## Gd4Al4O11 (P1)
r²SCAN results
mean Bader atomic volume of gadolinium: 14.1 Å3
mean Bader atomic volume of aluminum: 4.9 Å3
mean Bader atomic volume of oxygen: 11.8 Å3

## tetragonal AlPdZr4 (I422)
r²SCAN results
mean Bader atomic volume of zirconium: 19.7 Å3
mean Bader atomic volume of palladium: 25.2 Å3
mean Bader atomic volume of aluminum: 18.9 Å3

## brownmillerite Mn2Sr2O5 (Ima2)
r2SCAN+U results
mean Bader atomic volume of strontium: 15.8 Å3
mean Bader atomic volume of manganese: 9.5 Å3
mean Bader atomic volume of oxygen: 14.0 Å3

## IrSi2 (Cmce)
r²SCAN results
mean Bader atomic volume of iridium: 21.6 Å3
mean Bader atomic volume of silicon: 11.2 Å3